1. reaction Hf(MeCp)(CH3)* → Hf(MeCp)* + CH3* on Hf/N-terminated HfN(100): harmonic transition-state theory on rev-vdW-DF2 (remark: this method missed its lab check on barriers) log10 of the forward rate coefficient in s⁻¹ at 200 °C -1.0, log10 of the forward rate coefficient in s⁻¹ at 300 °C 1.4, log10 of the forward rate coefficient in s⁻¹ at 400 °C 3.1, log10(k_rev/s⁻¹) at 300 °C, per site at unit coverages 7.6
2. the gas-phase reaction Ru(acac)2(CO)2 + C6H5OH → Ru(OC6H5)(acac)(CO)2 + Hacac, second reactant: a molecular model of a phenolic hydroxyl; surface modeled: an oxidised carbon mask, or a resist; Hacac: acetylacetone (enol), acac: acetylacetonate: ωB97M-V//ωB97X-D3(BJ) κ_Eckart (highest TS, 100 °C) 1, κ_Eckart (highest TS, 200 °C) 1, κ_Eckart (highest TS, 300 °C) 1, κ_Eckart (highest TS, 400 °C) 1
3. corundum (Al2O3), Sc substitutional on Al (Sc_Al), charge -1, spin 1/2, about C1 symmetry, nucleus: Al with 6 O at 1.84 to 2.00 Å, 2.85 Å from the atom with the most spin: r²SCAN on HSE06 geometries e²qQ/h of ²⁷Al 2.29 MHz, local spin population from Voronoi analysis 0.003 electrons
4. vanadium on Ti's site in free-standing monolayer TiS3: r²SCAN+rVV10 (remark: the carrier is lower when delocalised; such values missed their lab check) (−/0) defect level above the top of the valence band 1.30 eV, (−/0) defect level below the bottom of the conduction band -0.78 eV, charge-state transition energy E(0/-1) on the absolute vacuum scale -4.29 eV
5. InMe3 adsorbed on fluorinated wurtzite ZnO(0001), with 5.6 bridging F per nm², coverage 0.92 per nm², intact: r²SCAN+rVV10 (remark: the slab has an unscreened polarization field; at best metastable, as a reacted form is lower in r2SCAN+rVV10; a bond of the surface opens) substrate deformation energy E_def,sub 2.01 eV, adsorbate deformation energy 2.04 eV, adsorbate-surface interaction energy E_int at the adsorbed geometry -5.65 eV, nonlocal dispersion contribution to the adsorption energy -0.47 eV
6. one adsorbed Ir atom on a (111)-oriented Al substrate compressed by 3% along both in-plane directions: RPBE (remark: not checked against measurements) lowest hopping diffusion barrier 0.233 eV, barrier for replacement of a surface-layer atom by the adatom (exchange process) 0.505 eV
7. α-quartz SiO2 (No. 154), F substitutional on O complexed with a Hf substitutional on Si (F_O–Hf_Si), charge 0, spin 1/2, about C1 symmetry, nucleus: Hf with 3 O at 1.91 to 1.92 Å and 1 F at 1.99 Å, part of the defect, 2.94 Å from the atom with the most spin: r²SCAN on HSE06 geometries (remark: this charge is never the stable one) local spin population from Voronoi analysis 0.147 electrons
8. reaction Co(tmeda)(CH3)Cl* + H* → Co(tmeda)Cl* + CH4* on Al/Co-terminated CoAl(110), tmeda: tetramethylethylenediamine: r²SCAN+rVV10//rev-vdW-DF2 (remark: this method puts whole depositions too far uphill; the energy of spin polarization is rev-vdW-DF2's; the slab's lower magnetic state isn't used) ΔE of reaction with adsorbates at infinite separation -0.07 eV
9. clean NiAl(110), ordered monolayer of the thiol C10H5F17S (R-SH → RS* + ½ H2, R = 1H,1H,2H,2H-perfluorodecyl): rev-vdW-DF2 (remark: this kind of calculation missed its lab check) packing density with the lowest energy per molecule among 2.47, 2.89 and 3.46 3.46 molecules/nm²
10. gaseous Co(NH2)(iPr-amd), name: amido(N,N'-diisopropylacetamidinato)cobalt: G0W0@ωB97X-D3(BJ)//ωB97X-D3(BJ) (remark: not checked against measurements) EB of occupied level 43 (numbered from the HOMO, degenerate levels grouped) 20.1 eV, EB of occupied level 44 (numbered from the HOMO, degenerate levels grouped) 22.3 eV, EB of occupied level 45 (numbered from the HOMO, degenerate levels grouped) 23.4 eV, EB of occupied level 46 (numbered from the HOMO, degenerate levels grouped) 23.5 eV, EB of occupied level 47 (numbered from the HOMO, degenerate levels grouped) 24.8 eV, EB of occupied level 48 (numbered from the HOMO, degenerate levels grouped) 24.9 eV
11. gaseous Al(tBu)2, name: bis(tert-butyl)aluminium: binary-encounter-Bethe (BEB) theory on G0W0 levels//ωB97X-D3(BJ) (remark: not checked against measurements) incident electron energy at maximum ionization cross section 68 eV
12. SiBr4 + PH3 → PH2SiBr3 + HBr TS (protolysis, gas phase), singlet path: ωB97X-D3(BJ) imaginary frequency magnitude 842 cm^-1, internuclear distance R(Br–P) of the additional bond between the two reactant fragments 2.98 Å, Mayer bond order of the additional Br–P bond between the two reactants 0.24, sum of Hirshfeld charges on the atoms of the first reactant -0.32 e
13. anatase TiO2:La,W (2 La and 1 W at Ti sites, 16-formula-unit cell), lowest arrangement found, stress-free, space group P1, the ideal anatase cell's axes a ≤ b: PBEsol on r²SCAN+rVV10 geometries (remark: not checked against measurements) average titanium Born charge along a 6.25 e, mean Born effective charge Z*bb of Ti 6.08 e, mean titanium Born dynamical charge along c 5.22 e, average tungsten Born charge along a 8.54 e, mean Born effective charge Z*bb of W 6.90 e, mean tungsten Born dynamical charge along c 7.50 e
14. adsorbate-free Ta(110), surface Ta atom (bonded to 10 Ta, and to Br of the adsorbate; level with the adsorbate-free surface's top heavy atom; one of 3 alike) beside reacted HBr (split into Br (on Ta) and H (on Ta)), coverage 0.81 per nm²: RPBE ΔSCF on r²SCAN+rVV10 geometries (remark: other products may be lower) Ta 4f7/2 core-level binding energy (CLBE, Fermi-level reference, aligned to one measured peak) 22.01 eV, Ta 4f7/2 binding energy shift relative to the substrate peak 0.45 eV
15. single F atom on free-standing graphene with a 5-7-7-5 (Stone-Wales) defect: RPBE-D3(0) on r²SCAN+rVV10 geometries (remark: r2SCAN+rVV10 missed the one such barrier measured; bonds of the sheet break open; the atom probably desorbs more easily than it passes; partly strain, at r2SCAN+rVV10's lattice constant) energy barrier for passing through the sheet from the landing site 5.85 eV
16. Zn2SnO4 (P4122), interstitial N, with the pure elements as reservoirs: rev-vdW-DF2 with HSE06 band edges (remark: a lower state may be missing; not checked against measurements) energy of defect formation with the Fermi level at the gap centre 3.80 eV, preferred defect charge q with the electron chemical potential at mid-gap 1 e